## alpha-Al2O3 in No. 167, Ru_Al, charge 0, spin 1/2, about C3 symmetry, nucleus: Al with 6 O at 1.85 to 1.99 Å, 3.54 Å from the atom with the most spin, mean of 3 alike
HSE06 results
remark: the isotropic part lacks core polarization
smallest-magnitude principal value of the ²⁷Al hyperfine tensor: 2.13 MHz
intermediate-magnitude principal component of A(²⁷Al): 2.24 MHz
largest-magnitude principal value of the ²⁷Al hyperfine tensor: 4.22 MHz

## wurtzite AlN in P63mc, C on N's site next to Ga on Al's site, charge +1, spin 1, about C1 symmetry, nucleus: Al with 3 N at 1.85 Å and 1 C at 2.15 Å, 2.15 Å from the atom with the most spin
HSE06 results
remark: the isotropic part lacks core polarization
smallest-magnitude principal value of the ²⁷Al hyperfine tensor: 2.65 MHz
intermediate-magnitude principal component of A(²⁷Al): -20.0 MHz
largest-magnitude principal value of the ²⁷Al hyperfine tensor: -20.0 MHz